Simulation summary

[DFT (PBE)] As1 Au1 Na2 (Cmcm): average volume per atom = 23.2 Å^3/atom
[DFT (r2SCAN)] Gd2FeCoI (P63/mmc): B0 = 50 GPa
[DFT (PBE)] Cr5 Cs1 S8 (C2/m): maximum local magnetic moment = 2.62 Bohr magnetons, magnetization = 0.00 T, FM stabilisation energy against the most favourable competing order = -40 meV per magnetic atom
[DFT (PBE)] cesium sodium gadolinium chloride (Fm-3m): average volume per atom = 32.9 Å^3/atom